Simulation summary

Compound; Case; Theory; Remark; ΔE‡_elec(gas) contribution to ΔG‡ (25 °C) [kJ mol⁻¹]; Continuum solvation contribution to ΔG‡ at 25 °C [kJ mol⁻¹]; ZPE contribution to ΔG‡ at 25 °C [kJ mol⁻¹]; Thermal enthalpy contribution to the Gibbs free energy of activation at 25 °C [kJ mol⁻¹]; Entropic barrier −TΔS‡ at 25 °C [kJ mol⁻¹]
aqueous cleavage of the Si-As bond of Si(OH)3-AsH2 (a cluster model of arsenic-doped silicon) by OH⁻; 3 additional explicit water molecules, 1 M etchant, associative mechanism; ωB97M-V/SMD//B3LYP-D4; this method missed its lab check; 53.6; -4.0; -0.7; -3.2; 9.2
reaction of Si(OH)2F-OH with H3PO4 in water that breaks the Si-O bond; 3 additional explicit water molecules, 1 M etchant, associative mechanism; ωB97M-V/SMD//B3LYP-D4; this method missed its lab check; -138.1; 106.7; 14.1; -4.4; 63.3
Ga–O bond cleavage by F⁻ in the gallium silicate cluster model Ga(OH)2(H2O)-OSi(OH)3 in aqueous solution; 3 additional explicit waters, etchant concentration 1 mol/L, via initial coordination of the entering group to the metal; ωB97M-V/SMD//B3LYP-D4; "this method missed its lab check; the metal has fewer neighbors than in many solids, so may react far more easily than its film; the metal may hold too few waters; ωB97M-V's barriers on metals are below measured ones; forms with a further bridge, which can be much lower, were left out"; 51.0; 6.6; -7.9; -4.9; 10.5
Ge-Ge bond cleavage in Ge(GeH3)2(OH)-GeH3 (a cluster model of germanium) by OH⁻ in aqueous solution; 3 additional explicit water molecules, 1 M etchant, associative mechanism; ωB97M-V/SMD//B3LYP-D4; "this method missed its lab check; ωB97M-V's barriers for Ge and SiGe are far above those from measured etch rates"; -50.2; 80.4; -1.8; -1.7; 58.0
HF-mediated Mo–O bond scission in the MoO3 model cluster MoO2(OH)-OMoO2OH in water; 3 additional explicit waters, etchant concentration 1 mol/L, via initial coordination of the entering group to the metal; ωB97M-V/SMD//B3LYP-D4; "this method missed its lab check; the metal has fewer neighbors than in many solids, so may react far more easily than its film; the metal may hold too few waters; ωB97M-V's barriers on metals are below measured ones; forms with a further bridge, which can be much lower, were left out"; 74.3; -0.6; -7.8; -3.8; 4.9
aqueous oxidation of the Si-Si bond of SiH(OH)-SiH2 in the ring SiH(OH)(SiH2)4 (a cluster model of amorphous silicon) by peracetic acid; 1 M etchant, +3 explicit H2O, multi-step oxidation; ωB97M-V/SMD//B3LYP-D4; this method missed its lab check; 5.7; 5.6; 5.3; -3.2; 63.7
H3PO4-mediated Si–O bond scission in the SiO2 model cluster Si(OSiH3)3-OH in water; 3 additional explicit water molecules, 1 M etchant, associative mechanism; ωB97M-V/SMD//B3LYP-D4; this method missed its lab check; -69.9; 61.5; 8.4; -7.7; 77.0
the aqueous cleavage of the B-O bond of B(OH)2-OSi(OH)3 (a cluster model of borosilicate glass) by HF with acetic acid; 3 further explicit waters, etchant at 1 mol/L, its parts already together, associative path; ωB97M-V/SMD//B3LYP-D4; this method missed its lab check; -47.2; 17.2; 9.7; -3.0; 63.7